Calculated properties

| compound | symmetry | method | result | measured |
|---|---|---|---|---|
| LiSr2NSe | P4/mmm | r2SCAN-L | hole conductivity effective mass (directional harmonic mean) 0.839 mₑ | - |
| cubic BAs | - | r2SCAN+rVV10 | theoretical energy gap 1.33 eV | band gap = 1.82 eV (zincblende) |